compound  symmetry  system  method  remark  phonon thermal conductivity at 200 K [W/(m K)]  phonon thermal conductivity at 400 K [W/(m K)]  phonon thermal conductivity at 600 K [W/(m K)]
zinc-blende boron monoarsenide  -  Co atom occupying a B lattice site (CoB), charge -1, 3 unpaired electrons, no free-carrier scattering, 1e20 defects/cm³  HSE06 (partly with r2SCAN force constants) + T-matrix and Boltzmann transport  the same calculation in r2SCAN missed its lab check on dopants that give free carriers; leaves out scattering by the defect's spin or reorientation; from a small supercell, whose images affect the defect strongly  213  133  105
monoclinic gallia  -  P atom occupying an O lattice site (PO), threefold (two tetrahedral Ga neighbors) O site, charge -1, P relaxed off the site, no free-carrier scattering, 1e20 defects/cm³, averaged over directions  PBEsol (partly with r2SCAN force constants) + T-matrix and Boltzmann transport  the same calculation in r2SCAN missed its lab check on dopants that give free carriers; the defect's scattering is probably a little low  19.6  10.1  6.94
zinc-blende Ge0.5Si0.5  F-43m  Re atom occupying a Si lattice site (ReSi), ordered model, charge -1, no free-carrier scattering, 1e20 defects/cm³  PBEsol (partly with r2SCAN force constants) + T-matrix and Boltzmann transport  the same calculation in r2SCAN missed its lab check on dopants that give free carriers; the real, disordered material conducts heat much less well  48.4  29.2  21.8
4H-carborundum  P6_3mc  F atom occupying a C lattice site (FC), 4H polytype, hexagonal (h) C site, neutral, 1 unpaired electron, F relaxed off the site, 1e20 defects/cm³, averaged over directions  r2SCAN + T-matrix and Boltzmann transport  this method missed its lab check; leaves out scattering by the defect's spin or reorientation; may not be converged in the phonon mesh; rough, as a distortion around the defect is nearly unstable  246  114  80.0
zinc-blende aluminium phosphide  -  Sb atom occupying a P lattice site (SbP), neutral, 1e20 defects/cm³  r2SCAN + T-matrix and Boltzmann transport  this method missed its lab check  61.6  36.2  25.9
ZnInGaO4  R3m  vacancy on Ga's site, ordered model, charge -3, no free-carrier scattering, 1e20 defects/cm³, averaged over directions  PBEsol (partly with r2SCAN force constants) + T-matrix and Boltzmann transport  the same calculation in r2SCAN missed its lab check on dopants that give free carriers; the defect's scattering is probably a little low; the real, disordered material conducts heat much less well; a lower structure may have been missed; this charge state may not be the stable one  24.3  12.2  8.26
BN  F-43m  Na on B's site, charge -2, no free-carrier scattering, 1e20 defects/cm³  r2SCAN + T-matrix and Boltzmann transport  this method missed its lab check on dopants that give free carriers; the defect's scattering is probably a little low  583  287  239
zinc-blende gallium(III) phosphide  F-43m  B atom occupying a P lattice site (BP), charge -2, no free-carrier scattering, 1e20 defects/cm³  PBEsol (partly with r2SCAN force constants) + T-matrix and Boltzmann transport  the same calculation in r2SCAN missed its lab check on dopants that give free carriers; the defect's scattering is probably a little low  114  52.9  33.0
cubic aluminium arsenide  -  Al vacancy, charge -3, no free-carrier scattering, 1e20 defects/cm³  PBEsol (partly with r2SCAN force constants) + T-matrix and Boltzmann transport  the same calculation in r2SCAN missed its lab check on dopants that give free carriers; the defect's scattering is probably a little low; the change in the bonds probably reaches beyond the atoms calculated; a lower structure may have been missed; this charge state may not be the stable one  31.9  19.3  14.2
cubic diamond (carbon)  -  F on a lattice site (FC), neutral, 1 unpaired electron, 1e20 defects/cm³  r2SCAN + T-matrix and Boltzmann transport  this method missed its lab check; leaves out scattering by the defect's spin or reorientation  1300  511  422
MgO  Fm-3m  interstitial As, charge +3, no free-carrier scattering, 1e20 defects/cm³  PBEsol (partly with r2SCAN force constants) + T-matrix and Boltzmann transport  the same calculation in r2SCAN missed its lab check on dopants that give free carriers; the defect's scattering is probably a little low  37.6  23.5  17.0
rutile germanium oxide  P4_2/mnm  C atom occupying an O lattice site (CO), neutral, 1e20 defects/cm³, averaged over directions  r2SCAN + T-matrix and Boltzmann transport  this method missed its lab check; the change in the bonds probably reaches beyond the atoms calculated  75.5  33.4  21.5